formula, symmetry, case, theory, remark, result
hydroxylated alpha-Al₂O₃ (0001) surface with 15.3 bridging OH groups per square nanometre, -, "reaction O-AlMe(OiPr)* + O3 → O-AlMe(OCMe2-OOOH)* (oxidant's insertion; following O-H* + AlMe2(OiPr) → O-AlMe(OiPr)* + CH4; the grafted Al is bonded to one O and one OH of the surface), periodic surface cell, 1.37 nm²", ωB97M-V//r²SCAN+rVV10, not checked against measurements; a barrierless path may exist; a higher saddle may lie on the way; a lower path may exist; a spin crossing wasn't calculated; an electron probably moves on adsorption; its electronic state is in doubt; one determinant describes ozone poorly; the surface has already gained unpaired spins, energy barrier measured from the adsorbed state 1.29 eV
N on Si's site with added H near the interface of SiO2 on Si0.75Ge0.25(001) strained to Si, -, 2.4 angstroms inside the Si₀.₇₅Ge₀.₂₅ from interface 1, r2SCAN, one site in one model; shallow levels aren't counted; includes a wider rearrangement of the stack, equilibrium charge state with EF = E_VBM of Si₀.₇₅Ge₀.₂₅ 0.00 e; stable charge state at the CBM of Si₀.₇₅Ge₀.₂₅ -1 e
amorphous InGaZnO4 of low density (5.24 g/cm³), -, "In atom (bonded to 6 O; 2.83 Å from the defect) at interstitial H (charge +1; as a hydroxyl; nearest metals Ga at 2.4 Å, Ga at 2.6 Å, In at 2.8 Å, In at 3.1 Å and Zn at 3.3 Å)", r2SCAN, "not checked against measurements; a learned potential made the glass; includes a lasting rearrangement of the glass; without the cell's charged background, about 0.2 eV higher per unit of positive charge; with the core hole its sign may differ", "initial-state In 1s core-level shift (CLS) from the mean In binding energy in the defect-free film -0.09 eV; In 1s binding energy shift without final-state effects, relative to the same atom in the absence of the defect 0.13 eV"
an Al vacancy near the interface of SiO2 on the polar faces of Al0.25Ga0.75N, -, "3.1 Å into the Al0.25Ga0.75N from interface 1, the metal face, (0001), of Al0.25Ga0.75N against SiO2, at a site bonded to 4 N", HISS, one site in one model; the defect moves or rebonds away from this site; a broken-symmetry spin state; the same calculation in HSE06 missed its lab check, effective correlation energy U for defect charge q = +1 1.05 eV
(100)-oriented MgO with a clean surface, -, "reaction Mg(SCH3)* + CH3SH(g) → Mg(SCH3)2* + H* (on O) at a top Mg atom (originally bonded to 5 O), 1.41 nm^2 surface supercell", RPBE//r²SCAN+rVV10, not checked against measurements; a state may be metastable, reaction energy ΔE for taking up the ligand 0.36 eV
alpha-quartz SiO2, P3221, "B on Si's site next to interstitial Na, charge +1, spin 1/2, about C1 symmetry, nucleus: Si with 4 O at 1.59 to 1.67 Å, 1.67 Å from the atom with the most spin", DD-PBE0 on HSE06 geometries, not fully relaxed; the isotropic part lacks core polarization, Si-29 contact hyperfine constant 35.9 MHz; anisotropic ²⁹Si hyperfine constant b (A∥ = a + 2b) -0.68 MHz
decomposition of AlH(CH₃)₂* to Al(CH₃)₂* + H* over aluminum-terminated Al₃Ti(110) with preadsorbed chlorine (10.0 atoms/nm²), -, cell cross-section 1.4 nm^2, harmonic transition-state theory on rev-vdW-DF2, "this method missed its lab check on clean surfaces' barriers; the surface itself rearranges; the layer rearranges into a lower form than its reference; an adsorbed state may be short-lived; the layer has a lower arrangement that the search missed; the barrier may be far too high, as the path may not begin at the reactant's lowest pose; the saddle has no imaginary mode on a rigid slab; may include a further rebuilding of the surface", "log10 of the reverse rate constant in s⁻¹ at 300 °C, per site at unit coverages 3.7"
clean Ge(001)-(2×1) surface, -, "band of the rock of BH2 bonded to two Ge (mixed with the bend of GeH bonded to B and two Ge; one mode per cell) at the reacting site after the step BH3(g) → BH2* + H* (at the two atoms of one dimer (bare Ge and bare Ge)), supercell cross-section 2.6 nm²", r²SCAN+rVV10, "not checked against measurements; other bonds also changed, which the equation doesn't show; the product may have lower forms", out-of-plane IR intensity per cell 0.0 km/mol
interstitial H in amorphous Ga-Zn oxide (Ga:Zn = 1:2), -, -, HSE06, "a learned potential made the glass; the activation energy is too high, to judge by measurements", "σEm,LR over samples, from the deepest site, q = +1 0.15 eV"
monoclinic gallia, -, "Ti substituting for Ga (Ti_{Ga}), charge 0, spin 1/2, on the Ga site with 6 O at a mean 2.00 Å, about Cs symmetry, nucleus: Ga with 6 O at 1.93 to 2.07 Å, 3.07 Å from the atom with the most spin, mean of 2 alike", DD-PBE0 on HSE06 geometries, -, Voronoi atomic spin population ρ 0.006 electrons
bare NiAl(110), -, "ordered monolayer of the carboxylic acid C19H38O2 (R-COOH → RCOO* + ½ H2, R = octadecyl), 3.46 molecules per nm², 2 per cell", r²SCAN+rVV10 on rev-vdW-DF2 geometries, this kind of calculation missed its lab check; such changes were mostly too negative, ΔΦ -1.71 eV
elementary step CH₂CHCH₂* → CH₂CCH₂* + H* on δ-phase Ni₂Si(100) in the b < a < c axis setting (Ni termination) with Cl pre-adsorbed at 1.9 per nm², -, cell cross-section 1.05 nm^2, harmonic transition-state theory on rev-vdW-DF2, "this method missed its lab check on clean surfaces' barriers; the layer rearranges into a higher form than its reference, and a lower one may exist", "log10 of the reverse rate constant in s⁻¹ at 300 °C, per site at unit coverages 10.8"